DFT results

Within LAK ΔSCF on r2SCAN geometries, an O atom (neighbours Ga at 1.83 Å (which has 5 O), In at 2.11 Å (6 O), In at 2.13 Å (5 O)) in underdense amorphous InGaZnO4 of density 5.53 g/cm³ (pristine, quenched model 2) (remark: not checked against measurements; a learned potential made the glass) is found to have an O 1s core-level binding energy shift relative to the O average in the defect-free film of -0.49 eV.